First-principles data

Within DD-PBE0 on HSE06 geometries, Al-site Hf in alpha-Al$_{2}$O$_{3}$ [R$\bar{3}$c, rhombohedral] (charge 0, spin 1/2, about C3 symmetry, nucleus: Al with 6 O at 1.84 to 1.97 Å, 3.62 Å from the atom with the most spin, mean of 3 alike) is found to have a ²⁷Al C$_{Q}$ of 2.43 MHz and a site spin magnetisation (Voronoi-cell integration) of 0.001 electrons.